Simulation summary

[PBEsol+D3(BJ)-ATM] ZnSe in P4/nmm, +3% biaxial strain in the (001) plane: energy relative to the unstrained structure = 7.664 meV per atom, average in-plane stress (tensile positive) = 1.954 GPa
[PBE+rVV10L] ordered Cd₀.₅Hg₀.₅BeS₂ in P3m1, -1.5% uniaxial strain along [0001]: energy relative to the unstrained structure = 1.843 meV per atom, axial stress under uniaxial loading (tensile positive) = -1.916 GPa